{"formula": "AlN(0001) with 3/4 ML of F (1 ML = one per top-layer Al atom)", "case": "surface Al atom (bonded to 3 N and F; 1.8 Å below the adsorbate-free surface's top heavy atom) beside intact adsorbed AlMe2Cl, coverage 1.00 per nm²", "xc": "r2SCAN on r2SCAN+rVV10 geometries", "remark": "the slab has an unscreened polarization field; at best metastable, as a reacted form is lower; a bond of the surface opens", "net Bader charge of the aluminum atom in the ground state [e]": 2.43, "Bader charge of Al with the core hole (hole charge included) [e]": 2.69}
{"formula": "corundum (Al2O3)", "case": "Re_Al, charge -2, atom: Al with 6 O at 1.90 to 1.97 Å, 2.5 Å from the defect", "xc": "r2SCAN", "net Bader charge on Al in the ground state [e]": 2.50, "change in Al Bader charge relative to the perfect crystal [e]": -0.01}